First-principles data

adsorbate-free Mo(110), recoil ejection of Mo from the surface, kick along the outward normal to the Mo atom, which has 10 Mo-Mo bonds to the surface and is outermost, 0.84 nm² cell at 0 K, one trajectory after a recoil of 8.041 eV
functional: r2SCAN molecular dynamics
magnetic moment within the Mo's atomic spheres (at 138.38 fs): 4.45 μB
magnetic moment within the Mo's atomic spheres (at 174.38 fs): 4.52 μB
magnetic moment within the Mo's atomic spheres (at 216.38 fs): 4.55 μB